Calculated properties

compound & space group & method & result \\
\hline
YTiSi$_{2}$O$_{7}$ & C2, no. 5 & r2SCAN+U & root-mean-square displacement of Y along one axis at 298 K 0.071 Å; root-mean-square displacement of Ti along one axis at 298 K 0.065 Å; root-mean-square displacement of Si along one axis at 298 K 0.061 Å; root-mean-square displacement of O along one axis at 298 K 0.083 Å \\
Cu$_{2}$CdSnSe$_{2}$S$_{2}$ & C2, no. 5 & r²SCAN & root-mean-square displacement of Cu along one axis at 298 K 0.139 Å; root-mean-square displacement of Cd along one axis at 298 K 0.127 Å; root-mean-square displacement of Sn along one axis at 298 K 0.099 Å; root-mean-square displacement of Se along one axis at 298 K 0.106 Å; root-mean-square displacement of S along one axis at 298 K 0.106 Å \\